First-principles data

According to HISS, Y6Bi5Te (010) (C2/m) (t_film = 6.6 Å) (remark: doubtful: it includes the strain energy of another functional's geometry) has a surface energy of 1.17 J m⁻².

According to PBEsol, the (010) surface of Si5CGe4 (Cm) (7.5 Å film) has a surface energy of 1.14 J m⁻².

At the r2SCAN level, MgScNi (10-10) (P-62m) (t_film = 6.1 Å) shows a surface energy of 1.35 J m⁻².

According to BEEF-vdW, Nb3AsP2 (010) (Fdd2) (t_film = 14.3 Å) (remark: doubtful: it includes the strain energy of another functional's geometry) has a surface energy of 2.01 J m⁻².

At the r2SCAN+SOC level, Be2Ru (10-10) (P6_3/mmc) (t_film = 3.7 Å) (remark: doubtful: it includes the strain energy of another functional's geometry) shows a surface energy of 3.08 J m⁻².

At the TM level, Ir3Ge (101) (I4/mcm) (t_film = 4.4 Å) (remark: doubtful: it includes the strain energy of another functional's geometry) shows a surface energy of 2.45 J m⁻².

According to PET-OMat-S (machine-learned potential), MoNi2Zn (110) (P4/mmm) (t_film = 5.6 Å) has a surface energy of 2.25 J m⁻².

At the WC level, TiSiC2 (11-20) (P3m1) (t_film = 9.7 Å) (remark: doubtful: it includes the strain energy of another functional's geometry) shows a surface energy of 2.14 J m⁻².

According to PBEsol, the (010) surface of SrLaAuSTe2 (Cmcm) (14.4 Å film) has a surface energy of 0.62 J m⁻².

According to r2SCAN, La5IrGa2 (010) (Pbam) (t_film = 12.1 Å) has a surface energy of 0.83 J m⁻².

According to HSE03, Cu5Sn (100) (Cmmm) (t_film = 5.7 Å) (remark: doubtful: it includes the strain energy of another functional's geometry) has a surface energy of 1.15 J m⁻².

According to MACE-MPA-0 (machine-learned potential), zinc germanium nitride (110) (I-42d) (t_film = 6.4 Å) has a surface energy of 1.62 J m⁻².

At the vdW-DF-cx level, PdIn2 (010) (Fddd) (t_film = 12.3 Å) (remark: doubtful: it includes the strain energy of another functional's geometry) shows a surface energy of 1.05 J m⁻².

According to HSE12s+SOC, Ca2Pd2Ag (100) (Immm) (t_film = 4.5 Å) (remark: doubtful: it includes the strain energy of another functional's geometry) has a surface energy of 0.88 J m⁻².

According to LDA, the (010) surface of ScInN2 (Pmc21) (12.2 Å film) (remark: doubtful: it includes the strain energy of another functional's geometry) has a surface energy of 1.43 J m⁻².

At the HSE06 level, LaZrSi (100) (P4/nmm) (t_film = 6.4 Å) (remark: doubtful: it includes the strain energy of another functional's geometry) shows a surface energy of 1.36 J m⁻².

According to PET-OMAD-S (machine-learned potential), Sn3Sb2As (001) (I4/mmm) (t_film = 17.9 Å) has a surface energy of 0.24 J m⁻².

According to HSE06, the (10-10) surface of delta-Pd2Al3 (P-3m1) (18.2 Å film) (remark: doubtful: it includes the strain energy of another functional's geometry) has a surface energy of 1.91 J m⁻².

According to MACE-MPA-0 (machine-learned potential), the (010) surface of Sr2CaP4 (Fdd2) (8.6 Å film) has a surface energy of 0.60 J m⁻².

According to SevenNet-l3i5 (machine-learned potential), Ta5Cu (110) (C2/m) (t_film = 12.8 Å) has a surface energy of 2.33 J m⁻².

According to PET-OMAD-S (machine-learned potential), CaAuIn (100) (Pnma) (t_film = 14.6 Å) has a surface energy of 0.80 J m⁻².

According to PBEsol, Y2NBi (100) (P4/nmm) (t_film = 4.5 Å) has a surface energy of 0.99 J m⁻².

At the TM level, Rb2GeBr2I2 (001) (I4/mmm) (t_film = 9.1 Å) (remark: doubtful: it includes the strain energy of another functional's geometry) shows a surface energy of 0.09 J m⁻².

At the PBEsol level, ScNbSi (001) (P4/nmm) (t_film = 14.6 Å) shows a surface energy of 1.24 J m⁻².

According to HSE06, Mg2FeGa3 (010) (Cmcm) (t_film = 8.5 Å) (remark: doubtful: it includes the strain energy of another functional's geometry) has a surface energy of 1.08 J m⁻².

At the HSEsol level, InMnF3 (100) (Ama2) (t_film = 8.1 Å) (remark: not the ground state; doubtful: it includes the strain energy of another functional's geometry) shows a surface energy of 0.21 J m⁻².

At the PBEsol level, the (100) surface of VMoN (P4/nmm) (5.8 Å film) shows a surface energy of 2.81 J m⁻².

According to r2SCAN, ordered Mg0.5Hg0.25Zn0.25S (11-20) (P3m1) (t_film = 4.0 Å) has a surface energy of 0.32 J m⁻².

According to PET-MAD-S 1.6 (machine-learned potential), Sn2AsTe (11-20) (R3m) (t_film = 4.1 Å) has a surface energy of 0.27 J m⁻².

At the BEEF-vdW level, TiNiAl2 (11-20) (P3m1) (t_film = 7.0 Å) (remark: doubtful: it includes the strain energy of another functional's geometry) shows a surface energy of 1.44 J m⁻².

According to HISS, the (11-20) surface of Ba2Zn2SiSn (P-6m2) (6.7 Å film) (remark: doubtful: it includes the strain energy of another functional's geometry) has a surface energy of 0.79 J m⁻².

According to HISS, Mg3MoN4 (001) (C2/m) (t_film = 12.1 Å) (remark: doubtful: it includes the strain energy of another functional's geometry) has a surface energy of 1.11 J m⁻².